Calculated properties

Compound	Theory	Formation energy [eV/atom]	expt.
chalcopyrite zinc germanium phosphide	DFT (PBEsol)	-0.21	formation enthalpy -96.7 kJ/mol